Calculated properties

hafnium germanate (HfGeO₄) (space group P-4m2, tetragonal) by PBEsol+U (remark: doubtful) → average high-frequency dielectric constant 5.910, mean long-wavelength refractive index 2.431
ordered In₀.₂₅Ga₀.₇₅N (space group Pm, monoclinic), uniaxially strained by +2% along [010], zero transverse strain by DFT (PBE) (remark: doubtful) → average high-frequency dielectric constant 8.147, mean long-wavelength refractive index 2.854